{"compound": "MnO4Ta", "space_group": "P-1, no. 2", "method": "r²SCAN+U", "largest atomic moment [μB]": 3.33, "magnetisation [T]": 0.00, "lead of parallel spins over the best other order [meV per magnetic atom]": -15}
{"compound": "FeO6SbTi", "space_group": "P4_2nm, no. 102", "method": "G₀W₀@r²SCAN", "least direct gap within one spin by G0W0 from r2SCAN [eV]": 3.28, "splitting of the conduction edge between the spins by G0W0 from r2SCAN [eV]": 0.00, "band gap by G0W0 from r2SCAN [eV]": 3.26, "splitting of the valence edge between the spins by G0W0 from r2SCAN [eV]": 0.00}
{"compound": "Heusler Co2SiV", "method": "PBEsol+DMFT at 600 K with a fixed double counting, paramagnetic", "paramagnet's gap by DMFT [eV]": 0.0, "mass enhancement by DMFT": 1.87, "electronic heat capacity coefficient γ by DMFT, per formula unit [mJ/(mol K²)]": 39.5, "largest instantaneous local moment along one axis by DMFT [μB]": 1.84, "paramagnet's largest lasting local moment along one axis by DMFT [μB]": 0.55}
{"compound": "Al2CNOSc", "space_group": "R3m, no. 160", "system": "(10-11) facet", "method": "DFT (r2SCAN)", "surface energy [J/m2]": 2.51}